First-principles data

| Compound | Method | Remark | εd (surface-layer Co, EF = 0) [eV] | εd (surface-layer Cr, EF = 0) [eV] |
|---|---|---|---|---|
| Cr/Co(0001) surface alloy with 0.25 ML Cr in the top layer | RPBE | the added element's arrangement is assumed | -1.42 | -0.15 |